{"formula": "planar-constrained hexagonal h-AlN with 25% of the cations replaced by Sc", "case": "0 GPa, Al₃₆Sc₁₂N₄₈ quasirandom supercell, single configuration", "xc": "r2SCAN meta-GGA", "remark": "not checked against measurements", "energy relative to the wurtzite phase [meV per formula unit]": 122.3}
{"formula": "zinc-blende aluminium arsenide", "sg": "F-43m, no. 216", "case": "Ge_As", "xc": "r2SCAN meta-GGA", "Q_Bader(Ge), q = +1 [e]": -1.73, "Q_Bader(Ge), q = -1 [e]": -2.40}
{"formula": "monoclinic HfO₂ (P21/c) alloyed with Sn at 6.25% of the metal sites", "case": "Hf₃₀Sn₂O₆₄ SQS supercell, one configuration, matched to the polar phase's (111) plane at -2% biaxial strain, own lowest-energy orientation", "xc": "r2SCAN+rVV10", "remark": "not checked against measurements; the monoclinic phase is strongly distorted", "pseudocubic lattice parameter, shortest axis [Å]": 5.013, "intermediate pseudocubic lattice constant [Å]": 5.140, "longest edge of the pseudocubic cell [Å]": 5.345}
{"formula": "Ir", "sg": "Fm-3m", "case": "interstitial O at the coherent twin boundary on (111)", "xc": "r2SCAN meta-GGA", "Q_Bader(O), lowest-energy fault site [e]": -0.95, "d_min(O–X) at the minimum-energy site in the fault, X = any neighbouring atom [Å]": 1.945, "Bader charge of O far from the fault [e]": -0.95, "dNN(O) far from the fault [Å]": 1.945, "relaxation volume Ω_rel in the bulk-like region distant from the fault [Å3]": 11.4}